DFT results

We ran DFT (r2SCAN) on an O atom (neighbours In at 2.04 Å (which has 6 O), In at 2.07 Å (5 O), In at 2.12 Å (6 O); 2.58 Å from the defect) at an O vacancy (charge 0; the missing O was bonded to 3 In and 1 Ga; nearest metals Ga at 1.6 Å, In at 2.0 Å, In at 2.6 Å, In at 2.6 Å and In at 3.6 Å) in amorphous In-Ga-Zn oxide (In:Ga:Zn = 3:2:1) (remark: not checked against measurements; a learned potential made the glass; with the core hole its sign may differ) and found that its O 1s binding energy shift in the initial-state approximation, relative to the O mean in the pristine film is -0.05 eV and its initial-state O 1s core-level binding energy shift relative to the same atom in the defect-free structure is 0.40 eV.

We ran r2SCAN on r2SCAN+rVV10 geometries on a Ti atom (in I3Ti; bonded to 3 I, and to 4 Mo of the surface) of reacted TiI4 (split into I3Ti (on Mo) and I (on Mo)) on bare (110)-oriented molybdenum surface (coverage 0.89 × 10¹⁴ cm⁻²) (remark: other products may be lower) and found that its ground-state Bader charge of Ti is 1.05 e, its net Bader charge of the core-ionized titanium atom, core-hole charge included is 0.69 e and its adsorbate's uptake of Bader electrons in response to core ionisation (overstates the charge transfer) is 1.27.

We ran DFT (r2SCAN) on a Ga vacancy near the interface of pseudomorphic Al0.5Ga0.5N on GaN(0001) (4.1 Å into the Al0.5Ga0.5N from interface 1, the Ga face, (0001), of GaN against Al0.5Ga0.5N, at a site bonded to 4 N, Fermi level at the VBM of GaN, against α-Ga) (remark: one site in one model; a broken-symmetry spin state; not checked against measurements) and found that its defect formation energy in charge state +1 is 7.44 eV.

We ran DD-r2SCAN on Mg on Sc's site in cubic Sc2O3 (space group Ia-3) (on the Sc site with 6 O neighbours at a mean 2.12 Å, net spin 1 μB at charge 0 and 0 μB at charge -1, in a metastable form at charge -1) (remark: the same atoms are lower as another defect) and found that its transition level ε(0/-) measured from the VBM is 1.35 eV and its transition level ε(0/-) measured down from the CBM is 5.36 eV.

We ran LAK on r2SCAN geometries on an O atom (bonded to 1 Ga and 3 Zn; 3.99 Å from the defect) (the higher in coupling of 2 such) at an O vacancy (charge +2; the missing O was bonded to 2 Ga and 1 Zn; nearest metals Zn at 2.8 Å, Ga at 2.9 Å, Ga at 3.0 Å, Zn at 3.0 Å and Ga at 3.3 Å) in amorphous Ga-Zn oxide (Ga:Zn = 1:2) (remark: such values missed their lab check; a learned potential made the glass; includes a lasting rearrangement of the glass) and found that its ¹⁷O C_Q is 2.99 MHz.

We ran r2SCAN on r2SCAN+rVV10 geometries on an unsupported 6-cation-layer (010) slab cleaved from ferroelectric o-HfO2 (Pca21) (polar axis: c, adsorbates: none) (remark: not checked against measurements; it may have no barrier to the lower form; only metastable) and found that its surface formation energy (mean of both faces) is 2.08 J m⁻², its total energy relative to the bulk m-phase (P21/c) is 631.3 meV per cation and its magnitude of the vacuum potential step across the slab is 0.00 eV.

We ran TASK on F added to a threefold-coordinated C atom (bonded to three Si) near the 4H-SiC(0001)–Al2O3 interface (d = 1.0 Å into 4H-SiC, interface 2: Al2O3/C-face 4H-SiC(000-1)) (remark: one site in one model; a lower structure may be missing; the passivant doesn't stay bonded at the defect; the defect moves or rebonds away from this site; its depth differs with its charge; the same calculation in HSE06 missed its lab check) and found that its defect level (0/-1) above EV of 4H-SiC is 0.30 eV.

When an O atom (bonded to 1 In and 2 Ga at 1.85 to 2.11 Å) (the higher in coupling of 2 such) in amorphous mixed oxide of indium, gallium and zinc in the atomic proportions 1:4:1 (undefected host, quenched structure no. 7) is calculated with HSE06 on r2SCAN geometries (remark: such values missed their lab check; a learned potential made the glass), the ¹⁷O C_Q is 5.84 MHz.

When Sb on Sn's site next to Zn on Sn's site in rutile SnO2 (space group P42/mnm) (charge 0, spin 1/2, about Cs symmetry, nucleus: Sn with 6 O at 2.02 to 2.10 Å, 4.8 Å from the atom with the most spin, mean of 2 alike) is calculated with DD-PBE0 on HSE06 geometries, the ∫(ρ↑ − ρ↓) dV over the atom's Voronoi cell is 0.000 electrons.

When the reaction AlH(N(CH3)3)* → AlH* + N(CH3)3* on Al/Cu-terminated η2-CuAl(001) (axes b < c < a) is calculated with rev-vdW-DF2, the breaking Al-N bond distance at the TS is 3.16 Å, the abs(ν_imag) at the TS, rigid slab is 37 1/cm, the q_ads(TS), net Bader charge is -0.25 e and the ΔE_ZPE‡ for the forward reaction is -0.08 eV.

We ran DFT (r2SCAN) on an In atom (bonded to 5 O; to 6 O without the defect; 3.01 Å from the defect) at interstitial H (charge -1; as a hydroxyl; nearest metals Ga at 2.3 Å, Ga at 2.4 Å, In at 2.7 Å, In at 2.8 Å and In at 3.0 Å) in amorphous mixed oxide of indium, gallium and zinc in the atomic proportions 2:3:1 (remark: such values missed their lab check, which had only other elements; a learned potential made the glass; metals trap two of the electrons, and in HSE06 such forms are almost never as stable as charge +1; includes a lasting rearrangement of the glass) and found that its nuclear quadrupole interaction constant C_Q(¹¹⁵In) is 334 MHz and its η (EFG) is 0.46.

When an ordered monolayer of the phosphonic acid C7H9O3P (R-PO(OH)2 → RPO3H* + ½ H2, R = benzyl) on clean (110) facet of RuAl (surface density 3.99 molecules per nm², 2 in each cell) is calculated with BEEF-vdW on rev-vdW-DF2 geometries (remark: not checked against measurements; r2SCAN+rVV10's magnetism here may be an artefact), the average reaction energy per adsorbate (uncoated surface and gas as reference, negative = favourable) is -1.85 eV and the work function of the bare surface is 4.91 eV.

When interstitial Ti in diamond-cubic Ge (space group Fd-3m) (at the measured lattice, charge +1, spin 3/2, about Td symmetry, nucleus: Ge with 4 Ge at 2.44 to 2.52 Å and 1 Ti at 2.88 Å, 2.88 Å from the atom with the most spin, mean of 6 alike) is calculated with hybrid DFT (HSE06) (remark: the isotropic part lacks core polarization), the ⁷³Ge A-tensor principal component with the smallest absolute value is 1.67 MHz, the germanium-73 hyperfine tensor eigenvalue with the middle absolute value is 1.84 MHz and the principal ⁷³Ge HFCC of greatest magnitude is -2.52 MHz.

We ran harmonic transition-state theory on RPBE//rev-vdW-DF2 on the reaction NiCp(NO)* → Ni(Cp)* + NO* on Si-terminated NiSi2(111) precovered with 5.2 CH3 per nm² (in-plane cell area 1.15 nm²) (remark: may be too fast, as any rise to the separated fragments isn't counted) and found that its log10(reaction probability per collision from the gas) at 300 °C, site blocking by the layer ignored is -15.4.

We ran r2SCAN+rVV10 on the reaction O-H* + TiCp(OMe)3 → O-Ti(C5H5)(OMe)2* + MeOH (first ligand exchange) on hydroxylated anatase TiO2(001), with 4.7 terminal OH per nm² (1.28 nm² cell) and found that its d(H–O) at the TS (bond formed) is 1.22 Å, its d(Ti–O) at the TS (bond formed) is 2.84 Å, its d(O–H) at the TS (bond cleaved) is 1.19 Å, its d(Ti–O) at the TS (bond cleaved) is 1.98 Å and its lower bound on the imaginary mode frequency at the first-order saddle point is 286 1/cm.

We ran HISS + one-dimensional multiphonon theory with HSE06 coupling on the vacancy–Ga complex (Vac_In–Ga_Zn) in InGaZnO4 (space group P2/m) (ordered cation arrangement, at the In site with 6 O nearest neighbours, mean distance 2.19 Å, net magnetization 2 μB in charge state +2 and 1 μB in charge state +1) (remark: the same atoms are lower as another defect; such values missed their lab check badly, and real capture can be far faster) and found that its σp(T = 300 K) for direct multiphonon capture of a hole at a defect of charge +1 is 4.4e-18 cm².

When Ti(CH3CH(CH3)O)4 adsorbed on Si-terminated C54-TiSi2(111) precovered with 7.7 Cl per nm² (in-plane cell area 1.82 nm²) is calculated with rev-vdW-DF2 (remark: this method missed its lab check on clean surfaces; the surface itself rearranges; an adsorbed state may be short-lived; may include a further rebuilding of the surface; the clean surface was searched harder than the layer; it binds differently on the clean surface), the ΔE_ads relative to the clean surface (positive = weaker adsorption) is 1.14 eV.

When Zr on Si's site next to interstitial Na in alpha-quartz SiO2 (space group P3221) (in its lowest form at each charge) is calculated with DFT (r2SCAN) (remark: not checked against measurements), the relaxation volume in charge state +1 with the Fermi level at the valence band maximum is 36.5 Å^3, the V_rel (q = +1, EF = CBM) is 51.4 Å^3, the gradient of formation energy against tensile biaxial strain, (001) plane, charge +1, p-type limit (EF at VBM) is -185 meV/%, the rate of change of the formation energy with uniaxial-stress tensile strain along [100], q = +1, Fermi energy at the valence band edge, lowest value over orientations is -144 meV/% and the formation energy change per unit tensile strain under [100] uniaxial stress, highest value over orientations, q = +1, EF at the valence band maximum is -14 meV/%.

We ran transition-state theory on PBEsol on atomic F on a single SnS2 sheet (1T polytype, isolated adatom) (remark: the same calculation in r2SCAN+rVV10 missed its lab check on barriers; the prefactor is assumed, and may be tenfold off) and found that its k_hop per path along the easiest direction (T = 25 °C) is 300000 s⁻¹, its k_hop per path along the easiest direction (T = 100 °C) is 1.1e+07 s⁻¹, its k_hop per path along the easiest direction (T = 250 °C) is 7.3e+08 s⁻¹ and its k_hop per path along the easiest direction (T = 400 °C) is 8e+09 s⁻¹.

We ran DFT (r2SCAN) on an O atom (bonded to 1 In and 2 Ga; 3.30 Å from the defect) at an O vacancy with one H 2.6 Å away (charge -1; as H on metal; the missing O was bonded to 3 In; the metals nearest to the vacant site are In at 1.7 Å, In at 1.8 Å, In at 2.3 Å, In at 3.1 Å and Ga at 3.4 Å) in amorphous mixed oxide of indium, gallium and zinc in the atomic proportions 2:1:1 (remark: not checked against measurements; a learned potential made the glass; it may ionize in a larger cell; metals trap two of the electrons, and in HSE06 such forms are almost never as stable as charge +1; without the cell's charged background, about 0.2 eV higher per unit of positive charge; with the core hole its sign may differ) and found that its O 1s binding energy shift in the initial-state approximation, relative to the O mean in the pristine film is -0.34 eV and its initial-state O 1s core-level binding energy shift relative to the same atom in the defect-free structure is -0.34 eV.

When the reaction Sn-O + NH3 → Sn-NH2 + H-O of one molecule with one Sn-O bond in ZnSnO3 (amorphous) (at the transition state, for one typical 2.04 Å Sn–O bond, with the attacked Sn bonded to 6 O and the leaving O to 2 Sn and 1 Zn at 127° and 128° to the bond) is calculated with r2SCAN+rVV10 (remark: a learned potential made the glass; other bonds change too; a higher saddle may lie on the way), the net charge on the attacked Sn by Bader partitioning is 2.50 e, the Bader charge on the leaving O atom is -1.30 e, the Bader charge on the N atom of the molecule is -1.39 e and the transferred-H Bader charge is 0.60 e.

When an H that isn't a hydroxyl's at an O vacancy holding one H (charge 0; with one electron trapped on metals) in amorphous mixed oxide of indium, gallium and zinc in the atomic proportions 1:3:2 is calculated with HSE06 on r2SCAN geometries (remark: not checked against measurements; a learned potential made the glass; such forms are almost never the stable ones; some sites may ionize in a larger cell; some sites have a separate and much higher structure than the next lower charge's), the ¹H A_iso, averaged over the 7 sites where it is bonded to 1 Ga and 1 Zn is 68 MHz and the ¹H A_iso, averaged over the 3 sites where it is bonded to 1 In and 1 Ga is 97 MHz.

When the Ti–C complex (Ti_Al–C_N) in w-AlN (defect charge -1, Cs point symmetry) is calculated with RPBE at r2SCAN's lattice, the average distance between the defect C atom and 3 neighboring Al atoms is 1.906 Å.

We ran DFT (r2SCAN) on interstitial Mo in a bond-switching model of normal-density amorphous SiO2 (net charge +3, mean of per-cell minimum-energy sites) (remark: the glass is a bond-switching model) and found that its atoms-in-molecules (AIM) charge on Mo is 1.98 e and its M_tot is 3 μB.

We ran r2SCAN+rVV10 on a Cl atom (in ClHSi; bonded to Si) of reacted SiH3Cl (split into ClH2Si (on Co) and H (on Co)) on bare Co(0001) (coverage 1.19 per nm²) (remark: other products may be lower) and found that its Cl–Si bond length is 2.04 Å and its Δz above the uppermost heavy atom of the adsorbate-free surface is 3.8 Å.

We ran DFT (r2SCAN) on the H–N complex (H_i–N_As) in ZB GaAs (charge 0, C3v symmetry, local vibrational mode: the highest of 4, mainly a stretch of N-H) (remark: the harmonic and anharmonic values are both rough) and found that its 1D anharmonic fundamental frequency along this mode is 2529 1/cm, its ν_anh(0→2) is 4601 1/cm, its ν_anh(0→1) with D replacing H is 1927 1/cm, its frequency ratio r = ω_H/ωD including anharmonicity is 1.312 and its relative anharmonic correction to the harmonic frequency is -12.5 %.

When a neutral Sn atom on Ga's site in clean GaN(000-1) surface with gallium adatoms in a (2×2) arrangement (A = 1.05 nm² per surface cell) is calculated with r2SCAN+rVV10 (remark: this method missed its lab check; the polar slab has an unscreened field; the reference has a trapped carrier, so it depends on that one's depth), the segregation energy from layer 6 to the adatom position, negative if favored is -1.33 eV, the 6th-to-2nd-layer segregation energy, negative when segregation is favoured is -0.70 eV and the E(layer 4) − E(layer 6) is -0.20 eV.

When B on an interstitial site at the Shockley partial with a 30° angle between Burgers vector and dislocation line in C (space group Fd-3m) (Burgers vector 1/6⟨112⟩, line along ⟨110⟩, glide plane (111), core structure: glide set, with its core atoms paired along the line, one defect per 10.1 Å of line) is calculated with DFT (r2SCAN), the dNN(B), bulk, q = -1 is 1.59 Å, the Löwdin partial charge of B in the bulk for the -1 charge state is -0.04 e and the Hirshfeld moment on the B atom in the bulk crystal (q = -1) is 0.01 μB.

We ran PBEsol on HSE06 geometries on Y on Zr's site in ZrSiO4 (space group I41/amd) (charge +1, spin 1, about C1 symmetry, nucleus: Y with 8 O at 2.20 to 2.61 Å, part of the defect, 2.61 Å from the atom with the most spin) and found that its ∫(ρ↑ − ρ↓) dV over the atom's Voronoi cell is 0.003 electrons.

We ran DD-PBE0 on HSE06 geometries on Si on B's site next to a vacancy of B in BN (space group F-43m) (charge 0, spin 1, about Cs symmetry, nucleus: B with 4 N at 1.52 to 1.58 Å, 1.52 Å from the atom with the most spin) and found that its a_iso(¹¹B) is -9.76 MHz, its b(¹¹B) (A∥ = a + 2b) is 1.41 MHz, its ¹¹B quadrupolar coupling constant CQ is 0.35 MHz and its ∫(ρ↑ − ρ↓) dV over the atom's Voronoi cell is -0.007 electrons.

When one impact of a neutral 50 eV Ar atom on bare Ru(0001) (incident along the normal, on a line that passes 0.77 Å from Ru at the top and 1.30 Å from Ru 2.0 Å below the top, slab at 0 K, depths below the host's highest atom, negative above it) is calculated with r2SCAN molecular dynamics (remark: one trajectory, not a mean), the slab kinetic energy at 0.8 fs is 0.00 eV, the slab kinetic energy at 5 fs is 0.00 eV, the slab kinetic energy at 9.2 fs is 0.00 eV, the slab kinetic energy at 13.4 fs is 0.00 eV, the slab kinetic energy at 17.8 fs is 0.23 eV and the slab kinetic energy at 22 fs is 6.55 eV.

When the aqueous oxidation of the Si-Si bond of Si(SiH3)2F-SiH3 (a silicon cluster model) by H2O2 with F⁻ (stepwise oxidation mechanism, with 3 additional explicit waters, etchant as a preformed complex at 1 M) is calculated with ωB97M-V/C-PCM//B3LYP-D4 (remark: this method missed its lab check; the change with temperature is unreliable), the decadic logarithm of the Eyring–Polanyi rate per bond in s⁻¹ at 80 °C with the pre-formed etchant complex at 1 mol dm⁻³ is 4.2.